Compound  System  Theory  Remark  Result
reaction acac* → CH3C(CH)O* + CH3CO* on Al/Rh-terminated RhAl(110)  acac: acetylacetonate  optB88-vdW//rev-vdW-DF2  not checked against measurements  ΔEr (each adsorbed species calculated separately) 0.06 eV
elementary step Si2H6* → SiH3SiH2* + H* on the Si-terminated (210) surface of TiSi (cell with b < c < a)  -  r2SCAN+rVV10//rev-vdW-DF2  not checked against measurements; an adsorbate has partly split  ΔEr (each adsorbed species calculated separately) -0.36 eV
the reaction CH3C(C)CH3* → CH3C(C)CH2* + H* on Ru(0001)  -  rev-vdW-DF2  not checked against measurements  ΔEr (each adsorbed species calculated separately) -0.27 eV
cyclo[CCCHCH(O)CHCH]* + O* → cyclo[CCCCHCH(O)CH]* + OH* on Mo(110)  -  optB88-vdW//rev-vdW-DF2  not checked against measurements  ΔEr (each adsorbed species calculated separately) 1.48 eV
otherwise H-covered 2×1 Si(001) under an in-plane strain of +3.0%  reaction Cl* + H* → HCl(g) (recombinative desorption; both atoms leave one Si atom) with both atoms from the first of two neighbouring top atoms that aren't dimerised (SiH-Cl and SiH-H), cell cross-section 2.51 nm² parallel to the surface  RPBE//r2SCAN+rVV10  not checked against measurements  ΔE_rxn (separated products) 1.97 eV; pre-desorption reaction energy (to adsorbed products) 1.94 eV; desorption energy E_des (gaseous product) 0.03 eV
scission of chemisorbed Ru(OH) into adsorbed RuO and adsorbed H on CsCl-type RuSi(110) with Ru/Si termination  -  optB88-vdW//rev-vdW-DF2  this method puts whole depositions too far uphill  ΔEr (each adsorbed species calculated separately) 0.60 eV
the reaction Pt(MeCp)(CH3)* → Pt(CH3)* + (MeCp)* on Pt(111)  -  r2SCAN+rVV10//rev-vdW-DF2  this method puts whole depositions too far uphill  ΔEr (each adsorbed species calculated separately) -0.19 eV
the reaction cyclo[C(CH2CH3)CH2CH2CH2CH2]* → cyclo[C(CH2CH3)CH2CH2CH2CH]* + H* on Ni/Si-terminated NiSi(111)  -  rev-vdW-DF2  not checked against measurements  ΔEr (each adsorbed species calculated separately) -0.37 eV
clean Si(001)-(2×1) with a top layer of Sb  reaction N (adatom) + Sb (top layer) → N (top layer) + Sb (adatom) (an adatom's exchange into the top layer), cell cross-section 2.36 nm² parallel to the surface  RPBE//r2SCAN+rVV10  not checked against measurements  reaction energy, E(products) − E(reactants) -2.17 eV
the reaction IrCl(CO)3* + Si* → Ir(CO)3* + SiCl* on Si-terminated IrSi(011) (axes b < a < c)  -  rev-vdW-DF2  this method puts whole depositions too far uphill  ΔEr (each adsorbed species calculated separately) -0.69 eV
dissociation of adsorbed C2H4 into adsorbed CH2CH and H on C-precovered Rh(111) (4.0 C atoms per nm²)  1.01 nm² of surface per periodic cell  r2SCAN+rVV10//rev-vdW-DF2  not checked against measurements; the slab's lower magnetic state isn't used  ΔEr (each adsorbed species calculated separately) 0.12 eV
OH-terminated α-cristobalite SiO2(101) (single silanols, 4.9 OH/nm²)  reaction O-H* + Ru(EtCp)2 → O-Ru(EtCp)* + EtCpH (Ru(EtCp)2 = bis(ethylcyclopentadienyl)ruthenium) at a full inhibitor layer of (dimethylamino)trimethylsilane (bound by SiMe3(NMe2) + H* → SiC3H9* + C2H7N; 2.5 per nm²), less one molecule per cell,, cell footprint 1.63 nm²  r2SCAN+rVV10  not checked against measurements; the separated products may be too high  reaction energy to the fully separated products, referenced to the separated reactants 1.94 eV
the reaction CCCH2O* + O* → CCCHO* + OH* on Cu(111)  -  RPBE//rev-vdW-DF2  not checked against measurements  ΔEr (each adsorbed species calculated separately) -0.46 eV
the reaction CH2CH* → CH2C* + H* on Sc/Si-terminated ScSi(010) (axes c < a < b)  -  optB88-vdW//rev-vdW-DF2  not checked against measurements  ΔEr (each adsorbed species calculated separately) 0.12 eV
breakdown of CH3CH2C(O)CCHCHC already adsorbed on cobalt (0001) into CH3CH2CO* and CCHCHC*  -  RPBE//rev-vdW-DF2  not checked against measurements  ΔEr (each adsorbed species calculated separately) 0.10 eV
amorphous Al2O3 with 7.2 OH per 100 Å² of surface  reaction [C2H2N3]* + Mo(CO)6 → [C2H2N3]Mo(CO)5* + CO at a full inhibitor layer of 1,2,4-triazole (bound by triazole + OH* → C2H2N3* + H2O; 2.7 per nm²), less one molecule per cell,, cell footprint 1.11 nm²  r2SCAN+rVV10  not checked against measurements; one patch of a glass that a learned potential made; the slab has a lower form  reaction energy to the adsorbed products, relative to the separated reactants -0.16 eV
amorphous HfO2 with 6.7 OH per 100 Å² of surface  reaction O-[C4H12NSi]* + HfCp2Cl2 → O-Hf(C5H5)2Cl* + [C4H12NSi]Cl (HfCp2Cl2 = dichlorobis(cyclopentadienyl)hafnium) at a full inhibitor layer of bis(dimethylamino)dimethylsilane (bound by SiMe2(NMe2)2 + H* → SiC4H12N* + C2H7N; 1.7 per nm²), less one molecule per cell,, cell footprint 1.19 nm²  HSE06-D3(BJ)//r2SCAN+rVV10  not checked against measurements; one patch of a glass that a learned potential made  reaction energy to the adsorbed products, relative to the separated reactants 0.78 eV; reaction energy to the fully separated products, referenced to the separated reactants 0.74 eV
breakdown of Al(CH3)Br already adsorbed on tungsten (110) into AlBr* and CH3*  -  r2SCAN+rVV10//rev-vdW-DF2  this method puts whole depositions too far uphill; a bond is so stretched that an adsorbate may be little more than its pieces  ΔEr (each adsorbed species calculated separately) -0.14 eV
elementary step CH3C(CH3)N* → CH3C(CH2)N* + H* on Si-terminated MoSi2(10-11) (hexagonal phase)  -  RPBE//rev-vdW-DF2  not checked against measurements  ΔEr (each adsorbed species calculated separately) 0.34 eV
the reaction CH3CHCH* → CH2CHCH* + H* on Si-terminated tetragonal WSi2(112)  -  optB88-vdW//rev-vdW-DF2  not checked against measurements  ΔEr (each adsorbed species calculated separately) -0.29 eV
elementary step SiICH3* + * → CH3* + SiI* on Si-terminated TiSi2(111) in the C54 phase  -  rev-vdW-DF2  not checked against measurements  ΔEr (each adsorbed species calculated separately) 0.36 eV
detachment of CH3 from surface-bound Al(CH3), with both CH3 and Al staying adsorbed, on Al/Ir-terminated IrAl(110)  -  rev-vdW-DF2  this method puts whole depositions too far uphill  ΔEr (each adsorbed species calculated separately) 0.83 eV
splitting of adsorbed cyclo[CH(SiI3)CHCHCHCH] into surface-bound Cp and SiI3 fragments on the PtSi(011) slab terminated by silicon (cell edges b < a < c)  -  r2SCAN+rVV10//rev-vdW-DF2  not checked against measurements; a pose with a barely broken bond is lower  ΔEr (each adsorbed species calculated separately) -0.23 eV
amorphous MgSiO3  reaction Mg-O + HF → Mg-F + H-O of one molecule with one Mg-O bond, at one 2.35 Å bond picked as typical, with the attacked Mg bonded to 6 O, and the leaving O to 1 Si and 3 Mg at angles of 79°, 113° and 126° to the bond  rev-vdW-DF2 on r2SCAN+rVV10 geometries  the same calculation in r2SCAN+rVV10 missed its lab check on reaction energies; a learned potential made the glass; other bonds change too; the search is unsure in glasses with a metal; the molecule falls apart with no barrier  ΔE_rxn (vs. free molecule + empty glass, negative = favourable) -0.33 eV